DFT results

PtRh2Zn [Cmmm] was studied in PBEsol, where its transverse sound velocity v_t of the polycrystalline aggregate equals 2.708 km/s and its θ_D from elastic constants equals 376.0 K.

Within PBEsol, Sc2GaAlN4 [C2/m] is found to have a transverse sound velocity v_t of the polycrystalline aggregate of 5.151 km/s and a θ_D from elastic constants of 790.4 K.

Ra2BaSr3Se6 [Cm] was studied in PET-MAD-S 1.6 (machine-learned potential), where its transverse sound velocity v_t of the polycrystalline aggregate equals 2.139 km/s and its θ_D from elastic constants equals 216.5 K.

Na2Al2PoTe3 [Fmm2] was studied in PET-MAD-S 1.6 (machine-learned potential), where its transverse sound velocity v_t of the polycrystalline aggregate equals 1.327 km/s and its θ_D from elastic constants equals 142.9 K.

BaSrAg2Ga6 [Amm2] was studied in MACE-MPA-0 (machine-learned potential), where its transverse sound velocity v_t of the polycrystalline aggregate equals 1.870 km/s and its θ_D from elastic constants equals 218.6 K.

Within PET-OMAD-S (machine-learned potential), ordered VSi0.75Ge0.25 [R3] is found to have a transverse sound velocity v_t of the polycrystalline aggregate of 3.639 km/s and a θ_D from elastic constants of 512.9 K.

LiNa2AgI4 [I-42m] was studied in PBEsol, where its transverse sound velocity v_t of the polycrystalline aggregate equals 0.747 km/s and its θ_D from elastic constants equals 75.40 K.

CaPb2Te3 [Immm] was studied in PBEsol, where its transverse sound velocity v_t of the polycrystalline aggregate equals 1.860 km/s and its θ_D from elastic constants equals 192.2 K.

Within PBEsol, Ru2IrAg [Pmmm] is found to have a transverse sound velocity v_t of the polycrystalline aggregate of 3.026 km/s and a θ_D from elastic constants of 412.9 K.

Within PET-OMat-S (machine-learned potential), Nb4Rh4BiSb3 [P-43m] is found to have a transverse sound velocity v_t of the polycrystalline aggregate of 1.828 km/s and a θ_D from elastic constants of 225.1 K.

Ti3GeO8 [C222] was studied in PBEsol, where its transverse sound velocity v_t of the polycrystalline aggregate equals 3.851 km/s and its θ_D from elastic constants equals 576.4 K.

Within PBEsol, AgSr2LaSe4 [P2/m] is found to have a transverse sound velocity v_t of the polycrystalline aggregate of 2.011 km/s and a θ_D from elastic constants of 221.7 K.